low-density a-InGaZnO₄ (ρ = 5.24 g/cm³), Zn atom (neighbours O at 1.86, 1.90 and 2.11 Å; nearest metal Ga at 2.75 Å; 2.11 Å from the defect) at an O vacancy (charge +1; the missing O was bonded to 2 Ga and 1 Zn; nearest metals Ga at 1.8 Å, Ga at 1.8 Å, Zn at 2.1 Å, Zn at 2.9 Å and Zn at 3.6 Å) | LAK on r2SCAN geometries (remark: a learned potential made the glass; the structure isn't a minimum in HSE06; this form is never the stable one in HSE06) | net s spin on the atom (in its PAW sphere) 0.003 electrons | net p spin on the atom (in its PAW sphere) 0.024 electrons | net d spin on the atom (in its PAW sphere) 0.025 electrons